Computed values

Crystal & Case & Functional & BEEF-vdW uncertainty in the adsorption energy of COOH [eV] & BEEF-vdW uncertainty in the adsorption energy of HCOO [eV] & σ_BEEF-vdW(ΔE_ads(COOH) − ΔE_ads(HCOO)) [eV] \\
\hline
L12 Au₃Ag & (111) surface, slab: large & the study of adsorption in BEEF-vdW (on RPBE's structures) & 0.19 & 0.23 & 0.18 \\